We ran MN15 on BaScSiF (P4/nmm) and found that its computed smallest direct gap is 2.797 eV.
When monoclinic ordered Al₀.₅Ga₀.₅PO₄ (C2, No. 5) is calculated with r2SCAN meta-GGA, the computed smallest direct gap is 5.745 eV.